Calculated properties

GGA-PBE predicts that the (110) surface of zinc-blende GaAs in F-43m (22.4 Å film) has a mean distance to the nearest neighbour of 2.489 Å, a distance between the film's outermost nuclei of 20.88 Å and a shortest distance between two atoms of 2.465 Å. GGA-PBE predicts that the (110) chalcopyrite-type zinc germanium phosphide surface (3.9 Å thick) has a mean distance to the nearest neighbour of 2.272 Å, a distance between the film's outermost nuclei of 2.715 Å and a shortest distance between two atoms of 2.252 Å. GGA-PBEsol predicts that a (10-10)-oriented surface of hexagonal HfRe2 intermetallic in P6_3/mmc (4.5 Å thick) has a mean distance to the nearest neighbour of 2.612 Å, a distance between the film's outermost nuclei of 2.872 Å and a shortest distance between two atoms of 2.352 Å. LDA gives the (111) L12 Ni3Fe surface (4.0 Å thick) a mean distance to the nearest neighbour of 2.358 Å, a distance between the film's outermost nuclei of 1.935 Å and a shortest distance between two atoms of 2.358 Å. GGA-PBE gives a (100)-oriented film of Pt2Ni3 intermetallic (t_film ≈ 8 Å, surface ∥ parent {211}_cubic, outermost Pt → Au) a mean distance to the nearest neighbour of 2.549 Å, a height between the outermost atoms of 6.747 Å and a distance from a replaced site to the nearest atom of the rest of the film of 2.653 Å. r²SCAN predicts that the (100) surface of Mo3Ag2 in C2/m (13.6 Å film) has a mean distance to the nearest neighbour of 2.522 Å, a distance between the film's outermost nuclei of 11.55 Å and a shortest distance between two atoms of 2.370 Å. GGA-PBEsol predicts that the (11-20) CuPt-ordered GaAlAs2 surface in R3m (12.0 Å thick) has a mean distance to the nearest neighbour of 2.448 Å, a distance between the film's outermost nuclei of 10.55 Å and a shortest distance between two atoms of 2.429 Å. GGA-PBEsol gives the (110) zinc-blende hafnium carbide surface in F-43m (3.5 Å thick) a mean distance to the nearest neighbour of 2.052 Å, a distance between the film's outermost nuclei of 1.589 Å and a shortest distance between two atoms of 2.052 Å.